First-principles data

orthorhombic CsScUSe5 (space group Cmcm, #63)
functional: r2SCAN+rVV10
elastic constant C11: 82.5 GPa
elastic constant C12: 17.9 GPa
elastic constant C13: 21.4 GPa
elastic constant C22: 44.8 GPa
elastic constant C23: 25.8 GPa
elastic constant C33: 60.1 GPa